{"compound": "InGaZnO₄", "space_group": "P2/m, #10", "system": "W substituting for In adjacent to a Zn monovacancy, Ga and Zn ordered in rows, charge +2, spin 1/2, on the In site with 6 O at a mean 2.19 Å, about C1 symmetry, nucleus: W with 7 O at 1.80 to 2.38 Å, part of the defect, 4.26 Å from the atom with the most spin", "method": "PBEsol on HSE06 geometries", "remark": "transition-metal guests' couplings missed their lab check; not fully relaxed; the PAW potential made test molecules' isotropic parts too large; the isotropic part lacks core polarization", "¹⁸³W Fermi contact coupling a_iso [MHz]": -0.09}
{"compound": "monoclinic HfO₂", "space_group": "P2₁/c, #14", "system": "W interstitial, charge +3, spin 1/2, about C1 symmetry, nucleus: W with 7 O at 2.03 to 2.28 Å and 1 Hf at 2.52 Å, part of the defect and with the most spin", "method": "HSE06", "remark": "transition-metal guests' couplings missed their lab check; much of the isotropic part may be the PAW potential's error; the PAW potential made test molecules' isotropic parts too large; the orbital term is left out, and may be large; the isotropic part lacks core polarization; in a test radical the isotropic part was over 25% off the all-electron value", "¹⁸³W Fermi contact coupling a_iso [MHz]": -33.2}
{"compound": "β-Ga2O3", "space_group": "C2/m", "system": "W on Ga's site, charge +2, spin 1/2, on the Ga site with 6 O at a mean 2.00 Å, about Cs symmetry, nucleus: W with 6 O at 1.91 to 2.07 Å, part of the defect and with the most spin", "method": "PBEsol on HSE06 geometries", "remark": "transition-metal guests' couplings missed their lab check; much of the isotropic part may be the PAW potential's error; the PAW potential made test molecules' isotropic parts too large; the orbital term is left out, and may be large; the isotropic part lacks core polarization", "¹⁸³W Fermi contact coupling a_iso [MHz]": -65.7}